formula	system	theory	remark	result
(0001) face of β-Si3N4 bearing 6.0 NH2 and 6.0 NH per 100 Å²	reaction N-AlEt2* + NH3 + NH3 → N-AlEt(NH2)* + C2H6 + NH3 (co-reactant's ligand exchange; following N-H* + AlEt3 → N-AlEt2* + C2H6; the grafted Al is bonded to one N and two NH2 of the surface), slab area 1.50 nm² per cell	HSE06-D3(BJ)//r2SCAN+rVV10 with a ωB97M-V cluster correction	r2SCAN+rVV10 missed its lab check on barriers; other bonds change too	activation barrier (from the adsorbed state) 1.50 eV
hydroxylated monoclinic HfO2(-111), with 2.3 terminal OH and 2.3 bridging OH per nm²	reaction O-H* + V(NMe2)4 → O-V(NMe2)3* + HNMe2 (first ligand exchange), 1.31 nm² cell	HSE06-D3(BJ)//r2SCAN+rVV10	r2SCAN+rVV10 missed its lab check on barriers; a lower path may exist	activation barrier (from the adsorbed state) 0.33 eV; transition-state energy (relative to the separated reactants) -1.22 eV; reverse barrier (from the adsorbed products) 1.02 eV
α-cristobalite SiO2(101) terminated by 4.9 non-geminal single silanol groups per nm²	reaction O-SiHMe2* + O3 → O-SiHMe(OOOMe)* (oxidant's insertion; following O-H* + SiH2Me2 → O-SiHMe2* + H2; the grafted Si is bonded to one O of the surface), periodic surface cell, 1.63 nm²	rev-vdW-DF2//r2SCAN+rVV10	not checked against measurements; a lower path may exist; a spin crossing wasn't calculated; one determinant describes ozone poorly; other bonds change too	activation barrier (from the adsorbed state) 0.86 eV; transition-state energy (relative to the separated reactants) 0.56 eV; reverse barrier 3.36 eV; overall barrier (largest rise from any state to a later one) 0.86 eV
otherwise unpassivated InP(110) surface	reaction AsHC(CH3)3* → AsH* + H* + CH2C(CH3)2(g) (β-hydride elimination; the group's β H atom goes to a surface P atom that is bonded to its site) at two bonded surface atoms (In-AsHC(CH3)3 and P-H), periodic surface cell, 1.47 nm²	HSE06-D3(BJ)//r2SCAN+rVV10	not checked against measurements; a lower path may exist	activation barrier 2.86 eV; reverse barrier (from the adsorbed products) 1.20 eV
a-GeSe	reaction Ge-Se + NH3 → Ge-NH2 + H-Se of one molecule with one Ge-Se bond, one bond chosen as representative, 2.4 Å long, coordination 4 Se at the attacked Ge and 2 Ge at the leaving Se, angle at that Se 98°	rev-vdW-DF2 on r2SCAN+rVV10 geometries	barely checked against measurements; a learned potential made the glass; other bonds change too; probably about 0.2 eV too low, to judge by coupled cluster on molecules; includes the molecule's move from another atom, where it may react more easily; a higher saddle may lie on the way	activation barrier (from the molecule's lowest state beside the bond) 1.31 eV
(100) LiF	ligand transfer F* + CH3COCl → Cl* + CH3COF, which hands Cl to a top Li atom (originally bonded to 5 F), 1.18 nm^2 surface supercell	RPBE//r2SCAN+rVV10	r2SCAN+rVV10 missed its lab check on barriers; a lower path may exist; the saddle may be that of another motion	activation barrier (from the adsorbed state) 1.05 eV; transition-state energy (relative to the separated reactants) 1.28 eV; reverse barrier (from the adsorbed products) 0.94 eV; overall barrier (largest rise from any state to a later one, desorption included) 1.28 eV
TiN(111) surface with every next-layer N site occupied by NH	reaction N-H* + WF6 → N-WF5* + HF (first ligand exchange), periodic surface cell, 0.93 nm²	r2SCAN+rVV10	this method missed its lab check on barriers; a higher saddle may lie on the way; a lower path may exist	activation barrier (from the adsorbed state) 1.66 eV; transition-state energy (relative to the separated reactants) 0.42 eV
otherwise clean Ge(111)-2×2 with adatoms	reaction I* + H* → HI(g) (recombinative desorption) at an adatom and the nearest rest atom (Ge-I and Ge-H), 1.66 nm² cell	r2SCAN+rVV10	this method missed its lab check on barriers; no saddle was found	activation barrier 1.75 eV
clean SnO2(110) (rutile)	ligand transfer O* + MoF6 → O-MoF5* + F*, which hands F to a top Sn atom (originally bonded to 5 O), 1.29 nm^2 surface supercell	ωB97M-V//r2SCAN+rVV10	not checked against measurements; a higher saddle may lie on the way; sensitive to the slab's thickness; the saddle may be that of another motion	activation barrier (from the adsorbed state) 0.03 eV; transition-state energy (relative to the separated reactants) -1.72 eV; reverse barrier 0.38 eV; overall barrier (largest rise from any state to a later one) 0.03 eV
clean (110) face of GaAs	reaction PH2C(CH3)3(g) → PHC(CH3)3* + H* (dissociative adsorption; PHC(CH3)3 goes to the As atom and H to the Ga atom) at two top atoms that face each other across a trough (bare Ga and bare As), periodic surface cell, 1.35 nm²	HSE06-D3(BJ)//r2SCAN+rVV10	r2SCAN+rVV10 missed its lab check on barriers; a higher saddle may lie on the way	activation barrier (from the adsorbed state) 1.31 eV; transition-state energy (relative to the separated reactants) -0.11 eV; reverse barrier 0.33 eV
otherwise pristine AlN(10-10) surface	reaction SiH3* → SiH2* + H* (decomposition of an adsorbed fragment; the group's H moves to a surface Al atom that is three or more bonds from its site, and its Si atom bonds to a surface N atom that is two bonds from its site) at two bonded surface atoms (Al-H and N-SiH3), slab area 1.23 nm² per cell	RPBE//r2SCAN+rVV10	r2SCAN+rVV10 missed its lab check on barriers	activation barrier 1.15 eV; reverse barrier 0.24 eV
hydroxylated wurtzite ZnO(0001), with 5.6 bridging OH per nm²	reaction O-Sn(iPr)(NMe2)2* + H2O → O-Sn(iPr)(NMe2)(OH)* + HNMe2 (co-reactant's ligand exchange; following O-H* + Sn(iPr)(NMe2)3 → O-Sn(iPr)(NMe2)2* + HNMe2; the grafted Sn is bonded to one O and one OH of the surface), 1.08 nm² cell	RPBE//r2SCAN+rVV10	r2SCAN+rVV10 missed its lab check on barriers; a higher saddle may lie on the way; a lower path may exist; the barrier may be largely the molecule's release from another site; the polar slab has an unscreened field	activation barrier (from the adsorbed state) 0.66 eV; transition-state energy (relative to the separated reactants) 0.12 eV; reverse barrier (from the adsorbed products) 0.93 eV